First-principles data

When a surface Cu atom (bonded to 9 Cu, and to C and Ru of the adsorbate; 0.1 Å above the adsorbate-free surface's top heavy atom; one of 2 alike) beside reacted tricarbonyl(1,3-cyclohexadiene)ruthenium (split into C8H8O2Ru (on Cu) and CO (on Cu)) on clean Cu(111) (adsorption density 1.14 nm⁻²) is calculated with RPBE ΔSCF on r2SCAN+rVV10 geometries (remark: its lab check passed, but had no case like this; other products may be lower), the core-level Cu 2p3/2 binding energy (from the Fermi level, calibrated to one measured line) is 932.82 eV and the core-level Cu 2p3/2 binding-energy shift (relative to the substrate's own line) is 0.01 eV.